Computed values

amorphous InZnO_x (In/Zn = 1/3), Zn atom (bonded to 4 O; 3.97 Å from the defect) at interstitial H (charge -1; as a hydroxyl; nearest metals Zn at 2.4 Å, Zn at 2.4 Å, Zn at 2.7 Å, Zn at 2.8 Å and Zn at 2.9 Å) by HSE06 on r2SCAN geometries (remark: such values missed their lab check; a learned potential made the glass; it may ionize in a larger cell; metals trap two of the electrons, and in HSE06 such forms are almost never as stable as charge +1; includes a lasting rearrangement of the glass) => C_Q (e²qQ/h) of ⁶⁷Zn 19.3 MHz
amorphous InZnO_x (In/Zn = 1/5), Zn atom (bonded to 4 O; 3.61 Å from the defect) at an O vacancy holding two H (charge +2; as one H on metal and a hydroxyl; the missing O was bonded to 2 In and 2 Zn; nearest metals Zn at 1.9 Å, Zn at 1.9 Å, In at 2.6 Å, In at 2.9 Å and Zn at 3.3 Å) by LAK on r2SCAN geometries (remark: such values missed their lab check; a learned potential made the glass) => C_Q (e²qQ/h) of ⁶⁷Zn -10.6 MHz
amorphous In-Ga-Zn-O (In:Ga:Zn = 1:1:4), Zn atom (bonded to 4 O; 3.71 Å from the defect) at an O vacancy with one H 3.6 Å away (charge -1; as H on metal; the missing O was bonded to 2 In and 2 Zn; the metals nearest to the vacant site are In at 1.8 Å, In at 2.1 Å, Zn at 2.3 Å, Zn at 2.4 Å and In at 3.5 Å) by r2SCAN (remark: such values missed their lab check; a learned potential made the glass; it may ionize in a larger cell; metals trap two of the electrons, and in HSE06 such forms are almost never as stable as charge +1) => C_Q (e²qQ/h) of ⁶⁷Zn 27.6 MHz, quadrupolar asymmetry parameter ηQ 0.51
amorphous In-Ga-Zn-O (In:Ga:Zn = 5:1:3), Zn atom (bonded to 4 O; 3.88 Å from the defect) at interstitial H (charge -1; as a hydroxyl; nearest metals Zn at 2.3 Å, In at 2.6 Å, Ga at 2.8 Å, In at 2.9 Å and Zn at 3.0 Å) by LAK on r2SCAN geometries (remark: such values missed their lab check; a learned potential made the glass; it may ionize in a larger cell; metals trap two of the electrons, and in HSE06 such forms are almost never as stable as charge +1; the sign means little, as η is near 1) => C_Q (e²qQ/h) of ⁶⁷Zn -21.5 MHz
amorphous In-Ga-Zn-O (In:Ga:Zn = 2:1:3), Zn atom (bonded to 4 O; 3.96 Å from the defect) at an O vacancy (charge 0; the missing O was bonded to 2 In, 1 Ga and 1 Zn; nearest metals In at 1.7 Å, Zn at 1.9 Å, Ga at 2.1 Å, In at 2.7 Å and Zn at 3.7 Å) by HSE06 on r2SCAN geometries (remark: such values missed their lab check; a learned potential made the glass) => C_Q (e²qQ/h) of ⁶⁷Zn 25.1 MHz
amorphous In-Ga-Zn oxide (In:Ga:Zn = 1:1:2), Zn atom (bonded to 4 O at 1.90 to 2.04 Å), defect-free, quenched sample 8 by HSE06 on r2SCAN geometries (remark: such values missed their lab check; a learned potential made the glass) => C_Q (e²qQ/h) of ⁶⁷Zn -22.7 MHz
amorphous GaZnO_x (Ga/Zn = 1/2), Zn atom (bonded to 4 O at 1.94 to 2.02 Å) (the lower in coupling of 2 such), sample 7, generated by quenching, no defect introduced by HSE06 on r2SCAN geometries (remark: such values missed their lab check; a learned potential made the glass) => C_Q (e²qQ/h) of ⁶⁷Zn -14.5 MHz
amorphous In-Ga-Zn oxide (In:Ga:Zn = 2:1:2), Zn atom (bonded to 4 O; 3.35 Å from the defect) at interstitial H (charge +1; as a hydroxyl; nearest metals In at 2.5 Å, In at 2.5 Å, In at 2.7 Å, Zn at 3.0 Å and In at 3.3 Å) by HSE06 on r2SCAN geometries (remark: such values missed their lab check; a learned potential made the glass) => C_Q (e²qQ/h) of ⁶⁷Zn 18.3 MHz
amorphous In-Zn oxide (In:Zn = 1:2), Zn atom (bonded to 4 O at 1.96 to 1.99 Å), defect-free, quenched sample 6 by r2SCAN (remark: such values missed their lab check; a learned potential made the glass) => C_Q (e²qQ/h) of ⁶⁷Zn -10.2 MHz, quadrupolar asymmetry parameter ηQ 0.76
amorphous In-Ga-Zn-O (In:Ga:Zn = 2:1:1), Zn atom (bonded to 5 O; to 4 O without the defect; 3.49 Å from the defect) at an O vacancy (charge 0; the missing O was bonded to 1 In and 2 Ga; nearest metals Ga at 1.1 Å, Ga at 1.7 Å, In at 2.6 Å, In at 3.0 Å and Zn at 3.3 Å) by HSE06 on r2SCAN geometries (remark: such values missed their lab check; a learned potential made the glass) => C_Q (e²qQ/h) of ⁶⁷Zn -32.1 MHz
amorphous GaZnO_x (Ga/Zn = 1/5), Zn atom (bonded to 4 O; 2.95 Å from the defect) at interstitial H (charge +1; as a hydroxyl; nearest metals Zn at 2.5 Å, Zn at 2.5 Å, Zn at 2.6 Å, Zn at 2.8 Å and Zn at 2.9 Å) by LAK on r2SCAN geometries (remark: such values missed their lab check; a learned potential made the glass; includes a lasting rearrangement of the glass) => C_Q (e²qQ/h) of ⁶⁷Zn 33.5 MHz
amorphous In-Ga-Zn-O (In:Ga:Zn = 1:3:6), Zn atom (bonded to 5 O at 1.95 to 2.36 Å), sample 5, generated by quenching, no defect introduced by r2SCAN (remark: such values missed their lab check; a learned potential made the glass) => C_Q (e²qQ/h) of ⁶⁷Zn -30.5 MHz, quadrupolar asymmetry parameter ηQ 0.44
amorphous InZnO_x (In/Zn = 1/1), Zn atom (bonded to 5 O; 3.93 Å from the defect) at interstitial H (charge -1; as H on metal; nearest metals Zn at 1.6 Å, In at 2.0 Å, Zn at 2.4 Å, Zn at 2.7 Å and Zn at 3.1 Å) by LAK on r2SCAN geometries (remark: such values missed their lab check; a learned potential made the glass; usually not the lowest form at this charge; includes a lasting rearrangement of the glass) => C_Q (e²qQ/h) of ⁶⁷Zn 30.8 MHz
amorphous In-Ga-Zn-O (In:Ga:Zn = 1:3:2), Zn atom (with a share of the trapped electrons; neighbours O at 1.99, 2.03 and 2.18 Å; nearest metal In at 2.72 Å; 1.41 Å from the defect) at an O vacancy (charge 0; the missing O was bonded to 2 In and 2 Zn; nearest metals Zn at 1.4 Å, In at 1.8 Å, Zn at 2.3 Å, In at 3.1 Å and Zn at 3.2 Å) by HSE06 on r2SCAN geometries (remark: such values missed their lab check; a learned potential made the glass; the sign means little, as η is near 1) => C_Q (e²qQ/h) of ⁶⁷Zn -15.5 MHz, quadrupolar asymmetry parameter ηQ 0.95
amorphous Ga-Zn oxide (Ga:Zn = 5:1), Zn atom (bonded to 5 O; 3.67 Å from the defect) at interstitial H (charge +1; as a hydroxyl; nearest metals Ga at 2.4 Å, Ga at 2.5 Å, Ga at 2.7 Å, Ga at 3.1 Å and Ga at 3.4 Å) by LAK on r2SCAN geometries (remark: such values missed their lab check; a learned potential made the glass; includes a lasting rearrangement of the glass) => C_Q (e²qQ/h) of ⁶⁷Zn 35.1 MHz
amorphous GaZnO_x (Ga/Zn = 1/1), Zn atom (bonded to 4 O; 3.36 Å from the defect) at an O vacancy (charge +2; the missing O was bonded to 3 Ga; nearest metals Ga at 1.8 Å, Ga at 1.8 Å, Ga at 2.3 Å, Zn at 3.3 Å and Zn at 3.4 Å) by r2SCAN (remark: such values missed their lab check; a learned potential made the glass; includes a lasting rearrangement of the glass) => C_Q (e²qQ/h) of ⁶⁷Zn 21.1 MHz, quadrupolar asymmetry parameter ηQ 0.72